Computed values

[DFT-PBEsol] Na2Cd2CTe [Pmm2]: density = 4.661 g cm⁻³, nearest-neighbor distance averaged over all atoms = 2.534 Å, unit cell dimension a = 4.173 Å, cell length b = 4.665 Å, cell parameter along the c axis = 7.511 Å, avg. 1NN shell distance (Cd site) = 2.138 Å